[HSE06-D3(BJ)//r2SCAN+rVV10 with a CCSD(T) cluster correction] α-cristobalite SiO2(101) with 4.9 single silanols per nm², reaction O-Ga(NMe2)2* + NH3 → O-Ga(NH2)(NMe2)* + HNMe2 (co-reactant's ligand exchange; following O-H* + Ga(NMe2)3 → O-Ga(NMe2)2* + HNMe2; the grafted Ga is bonded to one O and one OH of the surface), 1.63 nm² cell (remark: r2SCAN+rVV10 missed its lab check on barriers; a barrierless path may exist; a higher saddle may lie on the way; the saddle covers only a later part of the step; the saddle covers only part of the step): reverse barrier from the adsorbed products = 0.23 eV
[r2SCAN + transition-state theory with a kT/h prefactor] a Si dangling bond (backed by two Si and one O) near the interface of HfO2 on Si(001), 0.4 Å into the Si from interface 1, the upper (001) face of Si against HfO2, total charge 0, reaction: Si-H + NH3 → Si-NH2 + H2 (remark: one path at one site in one model; not checked against measurements): log10 of the zero-point-energy-corrected forward reaction frequency in Hz (s⁻¹) at 125 °C = -4.8, log10 of the zero-point-energy-corrected forward reaction frequency in Hz (s⁻¹) at 400 °C = 2.7
[r2SCAN+rVV10] sphalerite-type AlN with Li and Hf occupying 12.5% and 25% of the cation sublattice, respectively, zero stress, one Al₃₀Hf₁₂Li₆N₄₈ special quasirandom structure (SQS) (remark: the same calculation in HSE06 missed its lab check): theoretical electronic band gap (counting any defect levels) = 1.05 eV
[HISS] an O vacancy near the interface of orthorhombic Hf0.5Zr0.5O2(100) on amorphous Al2O3, 5.1 Å into the amorphous Al2O3 from interface 2, at a site bonded to 3 Al (remark: one site in one model; a lower structure may be missing; the same calculation in HSE06 missed its lab check): Fermi energy, from the orthorhombic Hf₀.₅Zr₀.₅O₂ VBM, at which charge states +2 and 0 are equally stable = 4.02 eV
[RPBE on r2SCAN geometries] AlTa₂C in P6₃/mmc, Irᵢ migration (remark: not checked against measurements): migration energy in the (001) plane = 0.46 eV, upper bound on the barrier to 3D long-range migration, E_m = 9.55 eV, solution energy at the highest saddle point, relative to bulk Ir = 0.94 eV
[DFT-r2SCAN] substitutional Pt on the Ir site in amorphous Ir₄₅Ta₅₅, avg. over sites (remark: not checked against measurements; a learned potential made the glass; only 2 sites gave a value): substitutional energy with respect to bulk platinum and bulk iridium = -0.05 eV
[RPBE//rev-vdW-DF2] dissociation of adsorbed CF₃C(O)CC(CF₃)O into adsorbed CF₂C(O)CC(CF₃)O and F on Rh(100) (remark: not checked against measurements): ΔE_rxn (species adsorbed separately) = 0.15 eV
[RPBE//rev-vdW-DF2] dissociation of adsorbed Co(CH₃C(O)CHC(CH₂)O)(acetylacetonate)2 into adsorbed Co(acetylacetonate)2 and adsorbed CH₃C(O)CHC(CH₂)O on the (0001) surface of cobalt, acac: acetylacetonate (remark: close to its periodic image, so may depend on the cell's size; only an estimate, as no saddle converged): forward barrier E_a,fwd, referenced to the adsorbed reactant = 1.65 eV
[r2SCAN on HSE06 geometries] HZO in Pc, Al-for-Zr substitution adjacent to an Al-for-Hf substitution, polar orthorhombic phase, Hf and Zr in alternate (001) planes, charge -1, spin 1/2, about C1 symmetry, nucleus: O with 1 Al at 1.99 Å, 1 Zr at 2.40 Å and 1 Hf at 2.42 Å, with the most spin (remark: this charge is never the stable one; in a test radical the isotropic part was over 25% off the all-electron value): ¹⁷O Fermi contact term = -94.8 MHz, anisotropic part b of the ¹⁷O hyperfine interaction (A∥ = a_iso + 2b) = -115 MHz
[transition-state theory with Eckart tunneling on PBE0-D3(BJ)//ωB97X-D3(BJ)] SiHCl₂ + CHF₃ abstraction channel of the gas-phase SiH₂Cl₂ + CF₃ reaction: log10 of the high-pressure-limit rate constant (cm³ molecule⁻¹ s⁻¹) at 200 °C = -14.3
[ωB97M-V/C-PCM//B3LYP-D4] the aqueous cleavage of the Si-Ge bond of Si(GeH3)(OH)2-GeH3 (a cluster model of SiGe) by water, no further explicit waters, etchant at 1 mol/L, direct path with no adduct (remark: this method missed its lab check; ωB97M-V's barriers for Ge and SiGe are far above those from measured etch rates): maximum Gibbs energy rise from the reactants or any minimum to a later transition state at 25 °C = 127.3 kJ/mol, common logarithm of the transition-state theory (TST) rate per bond per second in pure water at 25 °C = -9.5
[r2SCAN+rVV10] Ir(111)-(2×2)-O (fcc hollow, 1/4 ML), band of the skeletal bend at CH bonded to two C and Ir (the 3rd highest in wavenumber of 4 such; one mode per cell) at the reacting site after the step RuCp2 → Ru(C5H5)* + C5H5*, 1.0 nm² per periodic cell (remark: such values missed their lab check in r2SCAN+rVV10; the product may have lower forms): ω_harm = 608 cm⁻¹, harmonic wavenumber after deuteration (H → D) = 540 cm⁻¹